Computed values

Calculations on a Bi-on-Ga substitution in rock-salt gallium monotelluride [Fm-3m] (1 in every 27 substituted) with HISS (remark: doubtful) yield a density of states within about 0.4 eV of the Fermi level of 0.428 states/eV per atom.
Calculations on an ordered ScTe0.5Se0.5(11-20) slab [P63/mmc] (3.9 Å thin film) with r2SCAN meta-GGA yield a work function of 3.77 eV.
With DFT (PBEsol), we obtain for the francium sodium copper phosphide FrNa2Cu3P2 [R-3m] a volume of 22.6 Å³ per atom.
Calculations on a neutral Si-site vacancy (site 1 of 2) in ScSi2TaO8 [I-4] (48 atoms per supercell, pure elements as reference) with AM05 (remark: doubtful: it includes the strain energy of another functional's geometry) yield a formation energy of 14.15 eV.
Calculations on an AgIBr2(100) slab [C2/m] (7.4 Å thin film) with r2SCAN+D4 yield an ionization energy of 5.87 eV.
Calculations on Ti2Fe intermetallic [I4/mmm] with DFT (PBEsol) yield a formation energy of -0.27 eV per atom.
Calculations on the (110) facet of indium gallium aluminum antimonide InGaAlSb3 [Amm2] (8.2 Å thin film) with DFT (PBEsol) (remark: doubtful: the cells may differ in a second way, such as a distortion that only some of them made, so their differences needn't come from the stated change) yield a surface energy of 0.51 J/m².
Calculations on the (10-11) facet of Au7Ag6 intermetallic [R-3m] (13.9 Å thin film) with DFT (PBEsol) (remark: doubtful: this method may have relaxed the cell to another structure than the given one) yield a surface energy of 0.90 J/m².
With HSE06 hybrid DFT, we obtain for Mg4La4Bi3SbO2 [Amm2] a formation energy of -1.37 eV per atom.
With HSE06 hybrid DFT, we obtain for neutral Co on the Ni site (site 1 of 4) in IrCoNi4Al6 intermetallic [I4mm] (24 atoms per supercell, pure elements as reference) (remark: doubtful: it includes the strain energy of another functional's geometry) a formation energy of -0.89 eV.
Calculations on a neutral Hg vacancy (site 1 of 7) in Hg7Se3Te4 [Cm] (42-atom cell, from the pure elements) with r2SCAN meta-GGA yield a formation energy of 1.73 eV.
With r2SCAN meta-GGA, we obtain for PtNiSi [P4/nmm] a volume of 12.6 Å³ per atom.
Calculations on the (101) facet of hafnium titanium indium carbide Hf2Ti4In2C [I4/mmm] (19.6 Å thin film) with HSE06 hybrid DFT yield a calculated band gap of 0.00 eV.
Calculations on a neutral Au vacancy in PtAu2Zn [P4/mmm] (32-atom cell) with r2SCAN+SOC yield a density of states within about 0.4 eV of the Fermi level of 0.214 states/eV per atom.
Calculations on the vanadium ruthenium germanide VRu4Ge3 [I4/mmm] with r2SCAN meta-GGA yield a lattice constant a of 4.239 Å, a lattice constant c of 12.05 Å, a density of 10.33 g/cm³, a mean distance to the nearest neighbour of 2.578 Å and a shortest distance between two atoms of 2.569 Å.
With PET-OMAD-S (machine-learned potential), we obtain for Sn2SiSeS3 [Cm] a shear modulus (Hill average) of 11.93 GPa, a Young's modulus (Hill average) of 30.32 GPa, a highest zone-centre vibration of the computed cell of 539.3 cm⁻¹, a Poisson's ratio (Hill average) of 0.271, a longitudinal speed of sound in a polycrystal of 3.086 km/s and a transverse speed of sound in a polycrystal of 1.730 km/s.